First-principles data

## amorphous In-Zn-O with In:Zn = 1:1, O atom (neighbours Zn at 1.93 Å (which has 4 O), Zn at 1.96 Å (4 O), Zn at 2.01 Å (4 O), In at 2.22 Å (6 O)), no defects, quench #3, broadening = 1 eV, energy calibrated to expt. ZnO peak
LAK with a full core hole on r²SCAN geometries results
remark: not checked against measurements; a learned potential made the glass
O K-edge XAS peak cross-section (1st of 2 peaks): 0.88 Mb
peak absorption cross section at the oxygen K edge (2nd peak out of 2): 0.99 Mb